Computed values

Compound	Space group	Method	Remark	Result
Al7BN8	Cm	DFT (r2SCAN)	signs depend on the cell's orientation	11 component of the linear electro-optic tensor r -2.31 pm/V; 62 component of the linear electro-optic tensor r 1.08 pm/V; 21 component of the linear electro-optic tensor r 0.99 pm/V; 42 component of the linear electro-optic tensor r -0.89 pm/V; 53 component of the linear electro-optic tensor r 0.84 pm/V; 31 component of the linear electro-optic tensor r 0.72 pm/V
La2YSbO7	Imma	hybrid DFT (HSE06)	-	ε_inf 3.84; refr. index 1.96; linear birefringence 0.016; electronic zero-frequency reflectivity R(0) 0.105; electronic contribution to the polarizability 18.7 Å³ per formula unit
BaCu intermetallic	P63/mmc	DFT (r2SCAN)	-	phonon cutoff energy 17 meV
HfP2S6	Fdd2	r2SCAN and r2SCAN+rVV10	-	na 1.998; refractive index for light polarized along the b axis 2.167; index of refraction for c-polarized light 2.380